Crystal & Symmetry & Theory & Result \\
\hline
ZnAlSbTe & R3m, #160 & HSE06 + spin-orbit coupling & undoped Seebeck coefficient at 900 K -288 μV K⁻¹ \\
MgHg2Te3 & Cmc2_1, #36 & HSE06 + spin-orbit coupling & undoped Seebeck coefficient at 600 K -534 μV K⁻¹; undoped Seebeck coefficient at 900 K -352 μV K⁻¹ \\